DFT results

| formula | system | method | remark | result |
|---|---|---|---|---|
| the aqueous cleavage of the Ga-P bond of Ga(OH)2(H2O)-PH2 (a cluster model of GaP) by H3PO4 | 3 further explicit waters, etchant at 1 mol/L, a path on which the metal first binds the new group | ωB97M-V/SMD//B3LYP-D4 | this method missed its lab check; includes the metal's uptake of water; the metal may hold too few waters | electronic energy ΔE of the second TS (transfer of H) measured from the separated reactants -41.2 kJ mol⁻¹ |
| reaction of the SiGe model cluster SiH(GeH3)2-GeH3 with HF2⁻ and NH4⁺ in water that breaks the Si–Ge bond | 3 further explicit waters, etchant at 1 mol/L, its parts already together, associative path | ωB97M-V/SMD//B3LYP-D4 | this method missed its lab check; no saddle was found, so a constrained structure stands in for it | electronic energy of the second transition state (Si–Ge bond breaking with hydrogen transfer) with respect to the isolated reactants 43.2 kJ mol⁻¹ |